DFT results

r2SCAN meta-GGA predicts that the (010) facet of BaPdAs2 (barium palladium arsenide) (Cmcm) (As-terminated, with Ba beneath) has an As surface-atom displacement along the outward normal, referenced to the slab center of -0.23 angstrom.

r²SCAN+rVV10 with HSE06 band edges predicts that an O-for-Se substitution in Si2Se (Cmcm) (growth conditions most conducive to defect formation) has an E_form (EF at midgap) of 1.51 eV.

HSE06 hybrid DFT gives the Ge–Si complex (Ge_La–Si_La) in A-La2O3 (remark: shallow levels aren't counted) a maximum stable charge of 2 e.

r2SCAN meta-GGA predicts that the (130) facet of BaBiO2Cl (Cmcm) (BiO2Cl-terminated, with Ba beneath, from the bulk band edges) has a CBM depth below vacuum of 1.43 eV.

HSE06 hybrid DFT gives the (001) surface of Rb2U2O7 (P21/c) (ending in half a plane of O over O and O, from the bulk band edges) an E_vac − E_VBM of 6.01 eV.

HSE06 hybrid DFT predicts that the (100) facet of Ni(O2)2F2 (Pca2_1) (O-terminated, with O and O beneath, from the bulk band edges) has an E_vac − E_VBM of 7.35 eV.

r²SCAN+U gives the (100) facet of MnFe(PO4)2 (Pmn2_1) (terminated by 2 O, with MnFeP2O4 beneath) a mean of the two principal surface stresses (tension positive) of -0.2 N/m.

r²SCAN with HSE06 band edges predicts that Cu vacancy in stannite Cu2ZnSiS4 (I-42m) (in the growth that favours it most) has a formation energy at the VBM for charge state 0 of 0.92 eV and a formation energy at the VBM for charge state -1 of 1.07 eV.

r2SCAN meta-GGA predicts that the (101) facet of ThAu2Si2 (thorium gold silicide) (I4/mmm) (terminated by a half-occupied layer of Th, with Au beneath) has a Th surface-atom displacement along the outward normal, referenced to the slab center of -0.42 angstrom.

HSE06 hybrid DFT predicts that Si on Ga's site in luzonite-type In3GaAs4 (P-43m) has a (1+/0) thermodynamic transition level above the valence band edge of 0.58 eV and a (1+/0) thermodynamic transition level below the conduction band edge of 0.00 eV.

PBE0 predicts that the Si–F complex (Si_Zr–F_i) in monoclinic ZrO2 (remark: the host may rearrange around Si_Zr–F_i(0); Si_Zr–F_i can rearrange into a lower defect) has a (0/1-) thermodynamic transition level above the valence band edge of 1.60 eV.

r²SCAN with HSE06 band edges gives an O vacancy in Sr4RhTaO8 (strontium rhodium tantalum oxide) (Cmmm) (most favourable growth environment for this defect, position 4i, (x, y, z) = (0, 0.16, 0)) (remark: further charges may be stable) a formation energy at the VBM for charge state +2 of -0.04 eV, a formation energy at the VBM for charge state +1 of 0.65 eV and a formation energy at the VBM for charge state 0 of 2.10 eV.

r2SCAN meta-GGA gives the (11-24) facet of Na2GeTeO6 (P-31c) (NaO-terminated, with GeTeO4 beneath) an occupied surface-state energy relative to the VBM of 0.36 eV, an energy of the lowest unoccupied surface state below the CBM of 0.24 eV and a mean of the two principal surface stresses (tension positive) of 0.4 N/m.

HSE06 hybrid DFT gives the (010) facet of Co(C4H6N8)(N3)2 (P-1) (terminated by 3 N (out of CH2N4), with Co, 2 N, CH2N4 and N beneath, from the bulk band edges) a CBM depth below vacuum of 3.19 eV.

r2SCAN meta-GGA gives the (001) facet of D022 VPt3 (terminated by a half-occupied layer of Pt, with VPt beneath) an atom-projected moment m of the V atoms closest to the surface of 0.08 μ_B.

r²SCAN+rVV10 with HSE06 band edges gives a K-for-Ba substitution in BaCaZnP2 (barium calcium zinc phosphide) (Cmc2_1) (growth conditions most conducive to defect formation) a formation energy at the VBM for charge state 0 of 0.65 eV and a formation energy at the VBM for charge state -1 of 0.67 eV.

r²SCAN+rVV10 gives the (011) surface of Cu2SO4 (Fddd) (ending in Cu over O, from the bulk band edges) a CBM depth below vacuum of 3.64 eV.

HSE06 hybrid DFT gives HfSe3 (hafnium selenide) (Cmcm) a calculated monolayer band gap of 1.18 eV.

r²SCAN with HSE06 band edges gives Zn vacancy in Sr2ZnPdO5 (Cmc21) a (2+/1+) thermodynamic transition level above the valence band edge of 0.32 eV, a (2+/1+) thermodynamic transition level below the conduction band edge of 1.60 eV, a (1+/0) thermodynamic transition level above the valence band edge of 0.82 eV, a (1+/0) thermodynamic transition level below the conduction band edge of 1.10 eV, a (0/1-) thermodynamic transition level above the valence band edge of 0.91 eV and a (0/1-) thermodynamic transition level below the conduction band edge of 1.01 eV.

PBE0 gives the F–S complex (F_O–S_O) in beta-Ga2O3 (remark: the host may rearrange around F_O–S_O(+5); F_O–S_O(+5) may not be converged; S_O(+4) may not be converged; the host may rearrange around S_O(+4)) a binding energy Eb (isolated defects minus complex) for F_O[1+] + S_O[4+] ⇌ (F_O–S_O)[5+] of -0.98 eV.

r²SCAN with HSE06 band edges gives a F-for-S substitution in MgZn2S3 (magnesium zinc sulfide) (Imm2) (2b (0 0.5 0.23), allowed μi giving the lowest defect E_form) a formation energy at the VBM for charge state +1 of -0.89 eV and a formation energy at the VBM for charge state -1 of 4.75 eV.

r2SCAN meta-GGA predicts that the (210) facet of NbCrP (niobium chromium phosphide) (Pnma) (P-terminated, with Nb beneath) has a P surface-atom displacement along the outward normal, referenced to the slab center of 0.00 angstrom.

r2SCAN meta-GGA gives Zr3C2N (P-3m1) a nearest-neighbour Zr–C distance of 2.29 angstrom and a nearest-neighbour Zr–N distance of 2.35 angstrom.

r2SCAN meta-GGA gives the (001) surface of Ni4B3 (C2/c) (ending in B over 2 Ni) a workfunction of 5.43 eV.